MgLa3In12 in P4/mmm, neutral missing In atom (site 4 of 5), 32 atoms/cell | hybrid DFT (HSE06) | density of states within about 0.4 eV of the Fermi energy 0.393 states/eV per atom
Pd4Ag3Cu in C2/m | DFT (PBEsol) | density of states within about 0.4 eV of the Fermi energy 0.639 states/eV per atom